Calculated properties

Ni(cyclo[C(CHCH3)CHCHCHCH])(EtCp) adsorbed on Al-terminated NiAl(100) / rev-vdW-DF2 (remark: a bond is so stretched that an adsorbate may be little more than its pieces) / d_min(Ni–Al), adsorbate Ni to surface Al: 2.31 Å / minimum Ni-Ni bond length between adsorbate and surface: 2.63 Å / d_min(C–Al), adsorbate C to surface Al: 2.05 Å / longest C-C bond length in the adsorbate: 1.57 Å / longest Ni–C bond in the adsorbed species: 2.25 Å